Ti2VAu in Ama2 | DFT-HSE06 | calculated band gap 0.00 eV
Nb3Mo5CN7 in Pm, #6, v(Mo)^× center (site 1 of 5), 32-atom supercell, elemental reference states | r2SCAN+D3(BJ)-ATM (remark: doubtful: it includes the strain energy of another functional's geometry) | E_form 3.72 eV